{"formula": "CsSeO₄", "sg": "I4₁/amd", "xc": "PBEsol", "volume per atom [Å3/atom]": 19.9}
{"formula": "disilicon dinitride oxide", "sg": "Cmc2₁", "case": "(010) surface, t_film = 5.5 Å", "xc": "PBE", "CBM depth below vacuum [eV]": 3.76}
{"formula": "PbSn₃O₄", "sg": "P4mm", "case": "freestanding sheet, 1L", "xc": "PBE+D3(BJ)", "remark": "doubtful", "ionization potential [eV]": 4.68}
{"formula": "YNbB4", "sg": "Pmmm", "case": "neutral Nb vacancy, 24-atom cell", "xc": "LDA", "average DOS within approximately ±0.4 eV of the Fermi level [states/eV per atom]": 0.229}